| Formula | Space group | Method | Remark | Alloy formation enthalpy from the Cm parent compounds Nb4AsP3 and Ta4AsP3 [meV atom⁻¹] |
|---|---|---|---|---|
| ordered Ta0.75Nb0.25As0.25P0.75 | Cm | AM05 | doubtful: it includes the strain energy of another functional's geometry | 1.012 |